Calculated properties

Within transition-state theory on rev-vdW-DF2//r2SCAN+rVV10, the reaction C3H7O* + H2O → iPrOH + OH* at a full inhibitor layer of isopropanol (bound by iPrOH + OH* → C3H7O* + H2O; 5.0 per nm²) on non-crystalline HfO2 with 6.7 surface OH groups per square nanometer (supercell area 1.19 nm², p_gas = 10 Pa) (remark: r2SCAN+rVV10 missed its lab check on layers' densities and losses; an unconfirmed saddle; one patch of a glass that a learned potential made; the top comes before the co-reactant splits; with estimated vibrations) is found to have a k_B T² d ln k/dT for the reaction from the adsorbed state at 250 °C of 0.91 eV, a log10 of the surface reaction rate constant relative to the adsorbed state, k in s⁻¹, T = 250 °C of 6.7 and a log10 of the fraction of impinging molecules that react at 250 °C of -3.8.